wurtzite aluminium nitride (space group P63mc), complex of hafnium substituting for aluminum and an aluminum-site vacancy (Hf_Al–V_Al), charge 0, spin 1, about Cs symmetry, nucleus: Al with 4 N at 1.87 to 1.89 Å, 1.87 Å from the atom with the most spin, mean of 2 alike, the lower in isotropic coupling's size of 2 such by HSE06 (remark: the isotropic part lacks core polarization) => aluminum-27 A-tensor principal value closest to zero -13.4 MHz, intermediate-magnitude principal value of the ²⁷Al hyperfine tensor -15.1 MHz, largest-magnitude principal value of the ²⁷Al hyperfine tensor -15.3 MHz